Computed values

Calculations on the (11-20) surface plane of C3Si (R3m) (5.7 Å slab) with SevenNet-l3i5 (machine-learned potential) yield an E_surf of 0.42 J/m^2. Calculations on the (110) surface plane of BaCuInH6 (F-43m) (10.8 Å slab) with PBE+D4 (remark: doubtful: it includes the strain energy of another functional's geometry) yield an E_surf of 0.75 J/m^2. With DFT (LDA), we obtain for the (0001) surface plane of hcp Ag (9.5 Å slab) (remark: doubtful: it includes the strain energy of another functional's geometry) an E_surf of 1.14 J/m^2. Experimentally, Ag (Fm-3m) has a mean surface energy of 1.14 J/m². With DFT-PBEsol, we obtain for the (001) surface plane of CoP2 (P2_1/c) (10.2 Å slab) (remark: doubtful: it includes the strain energy of another functional's geometry) an E_surf of 1.69 J/m^2. With rev-vdW-DF2, we obtain for the (010) surface plane of Hf2TaC3 (Immm) (9.1 Å slab) an E_surf of 2.05 J/m^2. Calculations on the (110) surface plane of B1 ZrN (11.4 Å slab) with LDA (VWN) (remark: doubtful: it includes the strain energy of another functional's geometry) yield an E_surf of 3.03 J/m^2. With PET-MAD-S 1.6 (machine-learned potential), we obtain for the (11-20) surface of CdMgSTe (P3m1) (6.5 Å film) an E_surf of 0.35 J/m^2. With PET-MAD-S 1.6 (machine-learned potential), we obtain for the (001) surface plane of TaNb2CN2 (Immm) (4.7 Å slab) an E_surf of 2.05 J/m^2. Calculations on the (010) surface of Ga2AlPAs2 (Imm2) (18.0 Å film) with DFT-PBE yield an E_surf of 0.55 J/m^2. Calculations on the (110) surface plane of 3C-GaP (7.8 Å slab) with PET-OMat-S+D3(BJ) (machine-learned potential) yield an E_surf of 1.02 J/m^2. Experimentally, the (110) surface of GaP (F-43m) has a surface energy of 1.5 J/m² (single crystal, (110) face, indentation bend fracture). Calculations on the (001) surface plane of hexagonal La2O3 (P-3m1) (12.1 Å slab) with DFT-PBEsol yield an E_surf of 0.77 J/m^2. With PBE+D3(BJ), we obtain for the (10-11) surface plane of rhombohedral Sb (7.2 Å slab) an E_surf of 0.46 J/m^2. Calculations on the (11-20) surface plane of HfWN2 (P-6m2) (7.4 Å slab) with DFT-PBE yield an E_surf of 2.33 J/m^2. Calculations on the (11-20) surface plane of ordered Cd0.5Zn0.5S (R3m) (6.0 Å slab) with DFT-PBE yield an E_surf of 0.37 J/m^2. Calculations on the (100) surface plane of Ga2AlAsSb2 (Imm2) (8.6 Å slab) with DFT-r2SCAN yield an E_surf of 0.62 J/m^2. Calculations on the (11-20) surface plane of AlInO3 (R3c) (10.4 Å slab) with DFT-PBE yield an E_surf of 1.19 J/m^2. With PET-OMat-S (machine-learned potential), we obtain for the (010) surface of W3GeSi5 (Fmm2) (6.9 Å film) an E_surf of 2.12 J/m^2. Calculations on the (10-11) surface plane of OsPt4 (R-3m) (4.8 Å slab) with MACE-MPA-0 (machine-learned potential) yield an E_surf of 1.93 J/m^2. With DFT-PBE, we obtain for the (11-20) surface of AuAg (P-6m2) (8.7 Å film) an E_surf of 0.88 J/m^2. With DFT-PBE, we obtain for the (0001) surface plane of hcp Cu (10.3 Å slab) an E_surf of 1.31 J/m^2. In the lab, Cu (Fm-3m) shows a mean surface energy of 1.7 J/m² (solid-vapor). Calculations on the (0001) surface plane of Li3Bi (P6_3/mmc) (8.5 Å slab) with DFT-PBEsol yield an E_surf of 0.36 J/m^2. With DFT (LDA), we obtain for the (100) surface plane of Ni4As3Bi (Imm2) (9.2 Å slab) (remark: doubtful: it includes the strain energy of another functional's geometry) an E_surf of 1.12 J/m^2. Calculations on the (100) surface plane of β-Ga2O3 (11.9 Å slab) with PBE+D3 (remark: doubtful: it includes the strain energy of another functional's geometry) yield an E_surf of 0.70 J/m^2. Calculations on the (010) surface plane of AlBN2 (Cm) (5.4 Å slab) with DFT-PBEsol yield an E_surf of 1.64 J/m^2. With DFT-PBEsol, we obtain for the (100) surface plane of rutile-type IrO2 (11.2 Å slab) an E_surf of 2.26 J/m^2. Calculations on the (100) surface of In2BP2As (I-4m2) (7.6 Å film) with DFT-PBEsol yield an E_surf of 0.47 J/m^2. Calculations on the (100) surface plane of orthorhombic LuCrO3 (11.0 Å slab) with PET-OMat-S (machine-learned potential) (remark: not the ground state) yield an E_surf of 1.59 J/m^2. Calculations on the (11-20) surface plane of NbC (P6_3/mmc) (4.7 Å slab) with PET-OMAD-S (machine-learned potential) yield an E_surf of 3.19 J/m^2. As measured, NbC (Fm-3m) has a mean surface energy of 2.35 J/m². Calculations on the (001) surface of rock-salt ScSb (Fm-3m) (17.7 Å film) with RPBE (remark: doubtful: it includes the strain energy of another functional's geometry) yield an E_surf of 0.40 J/m^2. With DFT-PBEsol, we obtain for the (11-20) surface of BaSrHgAs2 (P3m1) (6.9 Å film) an E_surf of 0.45 J/m^2. With DFT-PBE, we obtain for the (100) surface of orthorhombic TiNiSi (Pnma) (12.3 Å film) an E_surf of 2.66 J/m^2. With DFT (LDA), we obtain for the (110) surface of SiSe2 (I-42d) (10.6 Å film) (remark: doubtful: it includes the strain energy of another functional's geometry) an E_surf of 0.64 J/m^2.